r²SCAN molecular dynamics predicts that the recoil ejection of SiH from the surface of Si(111):H (1 H on each outermost Si) (kick 25° from the outward normal at a random open azimuth to the group SiH as a whole, which has 3 Si-Si bonds to the surface and whose Si lies 1.50 Å below the highest atom, 1.15 nm² cell at 0 K, one trajectory after a recoil of 10.03 eV) has a SiH height at 93.36 fs relative to its initial position of 3.52 Å, a SiH height at 119.26 fs relative to its initial position of 4.02 Å and a SiH height at 149.94 fs relative to its initial position of 4.50 Å.